DFT results

With GGA-PBEsol, we obtain for the Au_Al defect (site 4 of 4) in monoclinic Al8Mo3 (C2/m, No. 12) (1 in 24) a substitution energy of 1.42 eV.
Calculations on the Bi_Se defect (site 2 of 2) in monoclinic CdCu2SSe3Sn (Cm, No. 8) (1 in 12) with r²SCAN yield a substitution energy of 1.97 eV.
With vdW-DF, we obtain for Ca4Ir (I41/amd) (remark: doubtful: it includes the strain energy of another functional's geometry) a formation energy of -0.34 eV/atom.
Calculations on rhombohedral Al2N3Ti5 (R-3m, No. 166) with MS1 yield a density of states within about 0.4 eV of the Fermi level of 0.427 states/eV per atom.
With r2SCAN+D3(BJ), we obtain for a monoclinic Ba2MgO3(001) slab (C2/c, No. 15) (6.2 Å film) an ionization energy of 4.25 eV.
With HSE, we obtain for NbVAu (Cmmm) a formation energy of -0.08 eV/atom.
Calculations on the neutral Ne_i defect in tetragonal Al4Ca2IrPt3 (P-4m2, No. 115) (30-atom cell, from the pure elements) with r²SCAN yield a formation energy of 3.44 eV.
With MS-PBEl, we obtain for a Heusler AlV3(110) slab (4.2 Å film) a calculated band gap of 0.00 eV. In experiments on bulk AlV3 (phase not stated), the band gap is 0 eV (a metal, no gap).